DFT results

1. In2ZnAu7Sb2 (space group No. 139): DFT-r2SCAN absorption of a small sphere in water (400 to 700 nm) 16 μm²/μm³, absorption of a small sphere in water (700 to 1350 nm) 2.0 μm²/μm³
2. Cu4PdTi (space group No. 216): DFT-r2SCAN plasma frequency 2.52 eV, rms Fermi velocity 3.35 ×10⁵ m/s, resistivity times mean free path 28.3 ×10⁻¹⁶ Ω m²
3. USrNa2F8 (space group No. 119): r²SCAN+U field gradient Vzz (Sr) -1.67 ×10²¹ V/m², field gradient's asymmetry (Sr) 0.08, quadrupole coupling size (Sr) 12.3 MHz, highest NQR line (Sr) 2.05 MHz, field gradient Vzz (F) 3.31 ×10²¹ V/m², field gradient's asymmetry (F) 0.30
4. Au2AgPd3 (space group No. 65): DFT-r2SCAN nearest neighbours (Ag–Ag) 2.82 Å, nearest neighbours (Au–Au) 2.83 Å, nearest neighbours (Pd–Au) 2.83 Å, nearest neighbours (Pd–Pd) 2.83 Å
5. Rh2Ca2O7 (space group No. 227): DFT-r2SCAN absorption of a small sphere in water (400 to 700 nm) 11 μm²/μm³, absorption of a small sphere in water (700 to 1350 nm) 20 μm²/μm³
6. NbTiCP (space group No. 187): DFT-r2SCAN formation energy -1.05 eV per atom
7. Ru6Zr5Y (space group No. 65): DFT-r2SCAN interband ε2 (3 eV) 19, interband ε2 (5 eV) 13
8. FrHBrCl (space group No. 6): DFT-HSE06 theoretical least direct gap 5.51 eV, theoretical band gap with spin-orbit coupling 5.32 eV, theoretical least direct gap with spin-orbit coupling 5.32 eV